PBEsol gives NbVN2 (Pmm2) (2/2 superlattice) an avg. distance from V to its 6 NNs of 2.103 Å.
HSE06 gives TaV3O10 (P1) an avg. distance from V to its 6 NNs of 1.921 Å.